DFT results

clean Y2O3(111) (bixbyite, space group Ia-3), surface Y atom (bonded to 5 O, and to Cl of the adsorbate; 1.3 Å below the adsorbate-free surface's top heavy atom; one of 2 alike) beside intact adsorbed MoO2Cl2, surface coverage 0.52 nm⁻² / HSE06 ΔSCF on r2SCAN+rVV10 geometries (remark: its lab check passed, but had no case like this; partly dissociated, with a bond stretched by over 18%; at best metastable, as a reacted form is lower; less sure for a transition metal in a compound) / ΔBE(Y 3d5/2) vs. the substrate peak: 0.30 eV